Computed values

LAK on r²SCAN geometries run on a-InGaZnO4 model prepared by cooling at 3 K/ps, Ga atom (bonded to 4 O; 3.73 Å from the defect) at interstitial H (charge -1; as a hydroxyl; nearest metals Ga at 2.4 Å, Ga at 2.5 Å, Zn at 2.5 Å, Ga at 2.8 Å and In at 2.8 Å) (remark: such values missed their lab check; a learned potential made the glass; the structure isn't a minimum in HSE06; metals trap two of the electrons, and in HSE06 such forms are almost never as stable as charge +1; includes a lasting rearrangement of the glass) finished: quadrupole coupling C_Q of ⁷¹Ga = 10.7 MHz